Relaxed structures from a DFT study of these cases:
- H2 adsorbed on hydroxylated monoclinic ZrO2(-111), with 4.5 bridging OH per nm², carrying the product of Mo(PhEt)2 → Mo(PhEt)* + PhEt
- the reaction Mo(PhEt)* + H2 → Mo(H2)* + PhEt (with the co-reactant's H-H bond parted) on hydroxylated monoclinic ZrO2(-111), with 4.5 bridging OH per nm², carrying the product of Mo(PhEt)2 → Mo(PhEt)* + PhEt
- the reaction Mo(PhEt)* + H2 → MoH(PhEt·H)* on hydroxylated monoclinic ZrO2(-111), with 4.5 bridging OH per nm², carrying the product of Mo(PhEt)2 → Mo(PhEt)* + PhEt

They can include metastable forms and reference structures, such as a clean host or a free molecule. Learned potentials proposed many of the starting structures, and made any amorphous part.

A slab (C8H24MoO78Zr36), relaxed in r2SCAN+rVV10 with the first 45 atoms held:
147
Lattice="11.9703 0 0 -4.9808 11.1149 0 0 0 30" pbc="T T F"
H 0.136 2.003 6.001
H 6.455 5.707 6.001
H 0.808 9.414 6
H 7.439 2.71 6.131
H 1.79 6.416 6.131
H -3.862 10.115 6.135
O -0.314 2.757 6.399
O 6.005 6.461 6.4
O 0.357 10.167 6.4
O 7.946 3.331 6.665
O 2.297 7.037 6.664
O -3.355 10.739 6.665
O 10.665 0.424 7.316
O 5.014 4.129 7.315
O -0.636 7.834 7.316
O 4.15 0.677 7.63
O 8.146 0.699 7.563
Zr 9.684 2.355 7.648
O -1.501 4.382 7.631
O 2.496 4.404 7.561
Zr 4.033 6.059 7.648
O -3.154 8.109 7.562
O 4.819 8.087 7.63
Zr -1.617 9.764 7.648
Zr 3.741 2.632 8.046
Zr -1.91 6.337 8.046
Zr 4.411 10.042 8.046
Zr 6.226 0.108 8.101
Zr 0.575 3.813 8.1
Zr 6.894 7.518 8.101
O 1.75 2.014 8.175
O 8.07 5.719 8.178
O 2.42 9.424 8.178
Zr 0.501 0.4 8.405
Zr 6.821 4.106 8.405
Zr 1.17 7.811 8.405
O 5.89 2.14 8.743
O 0.24 5.845 8.743
O 6.559 9.55 8.743
O -0.659 2.231 9.026
O 5.661 5.936 9.027
O 0.01 9.641 9.027
O 8.57 3.07 9.241
O 2.919 6.775 9.241
O -2.731 10.48 9.241
O 3.791 3.003 9.988
O -1.854 6.726 9.987
O 4.47 10.413 9.99
O 6.68 0.192 10.312
O 1.028 3.895 10.327
O 7.362 7.61 10.324
O 0.25 0.31 10.547
O 6.559 4.017 10.544
O 0.91 7.73 10.544
Zr 5.56 2.033 10.841
Zr 6.232 9.434 10.841
Zr -0.111 5.753 10.878
O 4.244 0.467 11.042
O -1.407 4.165 11.026
O 4.92 7.877 11.02
Zr -0.282 2.337 11.162
Zr 6.041 6.047 11.165
Zr 0.401 9.743 11.165
Zr 8.617 3.548 11.257
Zr 2.968 7.259 11.255
Zr -2.674 10.967 11.27
O 9.738 1.721 11.398
O 4.087 5.429 11.409
O -1.558 9.154 11.441
Zr 8.427 0.155 11.583
Zr 2.764 3.87 11.58
Zr -2.838 7.55 11.603
O 1.773 1.864 11.903
O 8.098 5.574 11.882
O 2.471 9.279 11.865
O 7.293 1.98 12.104
O 1.648 5.712 12.107
O -3.998 9.4 12.137
O 4.538 2.893 12.437
O 5.246 10.332 12.444
O -1.12 6.606 12.461
O -0.239 2.785 13.203
O 6.072 6.503 13.185
O 0.498 10.239 13.174
O 8.971 3.611 13.378
O 3.337 7.372 13.395
O -2.356 11.085 13.48
O 8.102 0.039 13.687
O 2.425 3.779 13.673
O -3.205 7.441 13.712
Zr 7.828 5.467 14.008
Zr 2.2 9.167 14.017
Zr 1.503 1.786 14.05
O 0.902 7.589 14.241
Zr 7.789 2.079 14.314
O 6.584 3.881 14.281
Zr 2.077 5.804 14.323
Zr -3.596 9.428 14.28
Zr 4.584 3.319 14.364
Zr 5.26 10.653 14.393
O 0.308 0.133 14.496
Zr -1.082 6.961 14.536
Zr 4.405 0.002 14.72
O 6.445 8.849 14.731
O 5.846 1.519 14.834
O 9.843 1.504 14.793
Zr -1.359 3.514 14.787
O 4.167 5.24 14.817
Zr 4.959 7.244 14.784
O -1.503 9.077 14.812
O 0.187 5.192 14.889
O -2.334 5.377 15.04
O 3.308 1.841 15.093
O 3.982 9.18 15.14
O 6.732 6.305 15.744
O 1.053 9.896 15.745
O 0.386 2.608 15.78
O 8.644 3.105 16.036
O 2.948 6.859 16.027
H 7.288 6.96 16.192
H 0.883 3.28 16.258
H 8.18 3.851 16.434
H 2.487 7.611 16.416
H 1.496 10.399 16.435
H -3.348 8.861 16.472
O -1.415 10.815 16.632
Mo -1.622 8.72 16.865
H 3.122 0.375 17.149
H 9.002 5.982 17.061
H -0.487 5.925 17.312
C -2.506 6.764 17.645
C -1.087 6.711 17.759
H 7.637 7.541 18.445
C -0.466 7.725 18.539
H 0.62 7.781 18.57
C -3.294 7.416 18.759
C -2.628 8.769 18.851
C -1.217 8.813 19.055
H -3.198 9.63 19.193
H 0.471 10.098 19.341
H -1.089 10.885 19.518
H 8.662 6.844 19.703
C -0.54 9.964 19.742
C -0.474 9.768 21.257
H 0.103 8.876 21.507
H -1.476 9.643 21.671
H -0.006 10.624 21.746
